Calculated properties

[PET-MAD-S 1.6+D3(BJ) (machine-learned potential)] C₁₂H₄F₄At₂O₂ [P-1]: bulk modulus = 13 GPa
[LAK] CrFe₃ [Pm-3n] (remark: doubtful): energy of formation = 0.53 eV/atom
[r2SCAN+D3(BJ)] PbBeZn₂Te₄ [P3m1] (remark: doubtful: it includes the strain energy of another functional's geometry): energy of formation = -0.37 eV/atom
[HISS+SOC] CaCo₂Sn₂ [I4/mmm]: density of states within about 0.2 eV of the Fermi level = 0.226 states/eV per atom
[r2SCAN-L] MoPt₃Cu₂ [P4/mmm], +0.5% isotropic strain within the (001) plane: density of states within about 0.2 eV of the Fermi level = 0.627 states/eV per atom, energy relative to the unstrained cell = 0.438 meV/atom, mean in-plane stress, positive in tension = 1.097 GPa
[GW (G0W0@r2SCAN)] CuCd2GaTe4 [Pmn21]: calculated smallest direct gap = 1.259 eV, median energy of the optical transitions = 4.722 eV
[SevenNet-l3i5 (machine-learned potential)] WCo₂Al [Fm-3m] (remark: without LO-TO splitting): top optical phonon = 169 cm-1
[DFT (r2SCAN)] antiperovskite Li₃SeH, +1% isotropic strain within the (111) plane: volume = 12.3 Å³/atom
[PBE0] Sn3SiS4Se4 [P2/m], -0.75% biaxial strain in the (100) plane: calculated band gap = 2.03 eV
[hybrid DFT (HSE06)] CsNa₂VO₄ [I-42m]: volume = 17.0 Å³/atom
[DFT (r2SCAN)] CdSc₄P₄Se [R3m]: hole mass (harmonic mean over directions) = 2.334 m_e
[optB88-vdW] Cu7Cd [Fm-3m]: calculated band gap = 0.00 eV
[DFT (r2SCAN)] Sc₂FeRu₃C₂P₂ [Cm]: density of states within about 0.2 eV of the Fermi level = 0.376 states/eV per atom
[optB88-vdW] VRu3 [Pm-3m]: density of states within about 0.2 eV of the Fermi level = 1.224 states/eV per atom, mean Fermi velocity = 4.315 10⁵ m/s, shear modulus (Hill average) = 132.9 GPa, Young's modulus (Hill average) = 343.9 GPa, elastic constant C11 = 393.2 GPa, elastic constant C12 = 220.9 GPa
[optPBE-vdW] CuAuLi₈ [I4₁/a], +1% isotropic strain within the (001) plane: volume = 16.2 Å³/atom
[rev-vdW-DF2] Mo₃S₄Se₂ [Cm], at 2 GPa: hole mass (harmonic mean over directions) = 0.732 m_e